Compound; Symmetry; observed; Theory; Formation energy [eV/atom]
TiTa6Rh; Amm2; -; DFT (r2SCAN); -0.19
PuCm₂O₆; P-3m1; -; DFT (r2SCAN); -3.27
CuMnNiSe₄; Imma; -; DFT (r2SCAN); -0.48
AsCdFO₂; P2₁/m; -; DFT (r2SCAN); -1.61
TeCl; C2/m; -; r²SCAN+rVV10; -0.49
RuTa₂V; P4/mmm; -; DFT (r2SCAN); -0.34
La₁₀NiSi₅; Fmm2; -; DFT (r2SCAN); -0.60
GaSr₆Zn₅; Cmmm; -; DFT (r2SCAN); -0.21
Ga₃MoTi₂; Cmmm; -; DFT (r2SCAN); -0.41
MoNb₄S₁₀; R3m; -; r²SCAN+rVV10; -1.16
MnSe₇Y₄; Cm; -; r²SCAN+rVV10; -1.96
AlHSnSr; P3m1; -; DFT (r2SCAN); -0.55
Au₃Na₂P₂Rb; R-3m; -; DFT (r2SCAN); -0.51
NaRaScSi2O7; P21/m; -; DFT (r2SCAN); -3.17
Al₉Ni₂; P2₁/c; -; DFT (r2SCAN); -0.29
SZn; P3m1; SZn (phase not stated): formation enthalpy -205 kJ/mol (298 K); DFT (r2SCAN); -0.98